Within PET-OMat-S (machine-learned potential), Eu3Zn6Al3SiGe2 (C2, No. 5) (remark: without LO-TO splitting) is found to have a highest Γ-point phonon frequency of 336 cm⁻¹.
Within DFT (r2SCAN), strontium aluminum tantalate (Sr2AlTaO6) (P4/mmm, No. 123) (started as P4/mmm (form 1)) is found to have an E_f of -3.36 eV/atom.
Hf2ZrSnS8 (P1, No. 1) (at 1 GPa) was studied in GW (G0W0@r2SCAN), where its calculated direct gap Eg,dir equals 1.682 eV.
Sr2WTiO6 (C2/m, No. 12) was studied in r2SCAN+rVV10, where its volume per atom equals 12.2 Å3/atom.